Calculated properties

bilayer with Bi2Te2Se on top of In2Se3-tet; r2SCAN+rVV10; binding energy per unit area: 12.8 meV Å⁻²; interlayer distance d: 3.57 Å; interfacial dipole: 0.00102 eV
bilayer with LaOCl on top of SiH; r2SCAN+rVV10; binding energy per unit area: 7.29 meV Å⁻²; interlayer distance d: 2.62 Å; interfacial dipole: -0.0376 eV
In2Se3-oct on ZrSe2; r2SCAN+rVV10; binding energy per unit area: 13.3 meV Å⁻²; interlayer distance d: 3.44 Å; interfacial dipole: 0.0107 eV
bilayer with MoTeSe on top of Mo0.25W0.75Te2; r2SCAN+rVV10; binding energy per unit area: 17.5 meV Å⁻²; interlayer distance d: 3.67 Å; interfacial dipole: 0.124 eV
MoTeSe on PdSe2; r2SCAN+rVV10; binding energy per unit area: 16.4 meV Å⁻²; interlayer distance d: 3.29 Å; interfacial dipole: -0.0154 eV
PtSeTe on InSe; r2SCAN+rVV10; binding energy per unit area: 12.9 meV Å⁻²; interlayer distance d: 3.65 Å; interfacial dipole: -0.0656 eV
bilayer with Mo0.25W0.75Te2 on top of SnS2; r2SCAN+rVV10 (remark: unreliable, as it has next to no gap); binding energy per unit area: 14.8 meV Å⁻²; interlayer distance d: 3.66 Å; interfacial dipole: -0.122 eV
bilayer with HfSeS on top of Mo0.25W0.75Te2; r2SCAN+rVV10 (remark: unreliable, as it has next to no gap); binding energy per unit area: 15.5 meV Å⁻²; interlayer distance d: 3.60 Å; interfacial dipole: 0.124 eV
bilayer with PtTeS on top of GaGeTe; r2SCAN+rVV10 (remark: unreliable, as it has next to no gap); binding energy per unit area: 14.5 meV Å⁻²; interlayer distance d: 3.49 Å; interfacial dipole: 0.558 eV
bilayer with MgBr2 on top of HfS2; r2SCAN+rVV10; binding energy per unit area: 11.0 meV Å⁻²; interlayer distance d: 3.44 Å; interfacial dipole: -0.0792 eV
bilayer with SnSb2Te4 on top of Sb2Te3; r2SCAN+rVV10; binding energy per unit area: 15.4 meV Å⁻²; interlayer distance d: 3.56 Å; interfacial dipole: -0.0273 eV
bilayer with MoSe2 on top of BiClTe; r2SCAN+rVV10; binding energy per unit area: 13.8 meV Å⁻²; interlayer distance d: 3.66 Å; interfacial dipole: 0.0159 eV
bilayer with ZrSe3 on top of WTeS; r2SCAN+rVV10; binding energy per unit area: 17.3 meV Å⁻²; interlayer distance d: 3.42 Å; interfacial dipole: -0.0407 eV
bilayer with CdI2 on top of SnSe2; r2SCAN+rVV10; binding energy per unit area: 10.6 meV Å⁻²; interlayer distance d: 3.67 Å; interfacial dipole: -0.0685 eV
bilayer with BiI3 on top of phosphorene; r2SCAN+rVV10; binding energy per unit area: 12.8 meV Å⁻²; interlayer distance d: 3.62 Å; interfacial dipole: -0.0525 eV
bilayer with HfNBr on top of ZrNCl; r2SCAN+rVV10; binding energy per unit area: 13.6 meV Å⁻²; interlayer distance d: 3.37 Å; interfacial dipole: 0.0178 eV
PdSe2 on ZrNI; r2SCAN+rVV10; binding energy per unit area: 14.5 meV Å⁻²; interlayer distance d: 3.50 Å; interfacial dipole: 0.122 eV
bilayer with PtSTe on top of GaSe; r2SCAN+rVV10; binding energy per unit area: 13.0 meV Å⁻²; interlayer distance d: 3.80 Å; interfacial dipole: 0.0112 eV
bilayer with SiH on top of MgAl2S4; r2SCAN+rVV10; binding energy per unit area: 8.19 meV Å⁻²; interlayer distance d: 2.78 Å; interfacial dipole: 0.0299 eV
bilayer with PtO2 on top of PbI2; r2SCAN+rVV10; binding energy per unit area: 11.5 meV Å⁻²; interlayer distance d: 3.18 Å; interfacial dipole: 0.146 eV
bilayer with SrFI on top of HfNI; r2SCAN+rVV10; binding energy per unit area: 11.2 meV Å⁻²; interlayer distance d: 3.83 Å; interfacial dipole: -0.0116 eV
ScOBr on Mo0.25W0.75S2; r2SCAN+rVV10; binding energy per unit area: 12.6 meV Å⁻²; interlayer distance d: 3.47 Å; interfacial dipole: -0.0617 eV
bilayer with GeI2 on top of WSe2; r2SCAN+rVV10; binding energy per unit area: 13.1 meV Å⁻²; interlayer distance d: 3.67 Å; interfacial dipole: -0.0395 eV
bilayer with SnO on top of PdS2; r2SCAN+rVV10; binding energy per unit area: 13.2 meV Å⁻²; interlayer distance d: 3.52 Å; interfacial dipole: -0.0860 eV